Simulation summary

r2SCAN run on Co2NiAl3 (P-3m1), interstitial hydrogen (H_{i}) finished: H binding energy (one added atom) = -0.62 eV, relaxation volume of one H interstitial = 3.4 Å³, M_tot(host cell + one H atom) − M_tot(host cell) = 0.60 Bohr magnetons
r2SCAN run on La2Ni2In (Cmmm), interstitial hydrogen (H_{i}) finished: H binding energy (one added atom) = 0.49 eV, relaxation volume of one H interstitial = 2.7 Å³, M_tot(host cell + one H atom) − M_tot(host cell) = 0.00 Bohr magnetons
r2SCAN run on DyOs2SiC (Cmcm), interstitial hydrogen (H_{i}) (remark: 4f moments left out) finished: H binding energy (one added atom) = -0.53 eV, relaxation volume of one H interstitial = 2.2 Å³, M_tot(host cell + one H atom) − M_tot(host cell) = 0.00 Bohr magnetons
r2SCAN run on TmNi4In (F-43m), interstitial hydrogen (H_{i}) (remark: 4f moments left out) finished: H binding energy (one added atom) = 0.18 eV, relaxation volume of one H interstitial = 4.6 Å³, M_tot(host cell + one H atom) − M_tot(host cell) = 0.00 Bohr magnetons
r2SCAN run on MoAl6 (Cmcm), interstitial hydrogen (H_{i}) finished: H binding energy (one added atom) = 0.11 eV, relaxation volume of one H interstitial = 0.8 Å³, M_tot(host cell + one H atom) − M_tot(host cell) = 0.00 Bohr magnetons
r2SCAN run on U2Mo3Ge4 (P2_1/c), interstitial hydrogen (H_{i}) finished: H binding energy (one added atom) = 0.00 eV, relaxation volume of one H interstitial = 1.8 Å³, M_tot(host cell + one H atom) − M_tot(host cell) = -0.57 Bohr magnetons
r2SCAN run on TiTa2B6 (P6/mmm), interstitial hydrogen (H_{i}) finished: H binding energy (one added atom) = -2.43 eV, relaxation volume of one H interstitial = 2.6 Å³, M_tot(host cell + one H atom) − M_tot(host cell) = 0.00 Bohr magnetons
r2SCAN run on Sc2Mo3Ge4 (Pnma), interstitial hydrogen (H_{i}) finished: H binding energy (one added atom) = -0.27 eV, relaxation volume of one H interstitial = 2.1 Å³, M_tot(host cell + one H atom) − M_tot(host cell) = 0.00 Bohr magnetons
r2SCAN run on Y3MgNi2Ag (Pmmn), interstitial hydrogen (H_{i}) finished: H binding energy (one added atom) = 1.20 eV, relaxation volume of one H interstitial = 1.2 Å³, M_tot(host cell + one H atom) − M_tot(host cell) = -0.77 Bohr magnetons
r2SCAN run on CaLaNi3 (Aem2), interstitial hydrogen (H_{i}) finished: H binding energy (one added atom) = 0.47 eV, relaxation volume of one H interstitial = 3.2 Å³, M_tot(host cell + one H atom) − M_tot(host cell) = 0.00 Bohr magnetons
r2SCAN run on Ba3Ca3IrPt2 (P-62m), interstitial hydrogen (H_{i}) finished: H binding energy (one added atom) = 0.80 eV, relaxation volume of one H interstitial = 6.4 Å³, M_tot(host cell + one H atom) − M_tot(host cell) = 0.00 Bohr magnetons
r2SCAN run on ScCo4B4 (I4_1/acd), interstitial hydrogen (H_{i}) finished: H binding energy (one added atom) = -0.72 eV, relaxation volume of one H interstitial = -0.4 Å³, M_tot(host cell + one H atom) − M_tot(host cell) = -2.17 Bohr magnetons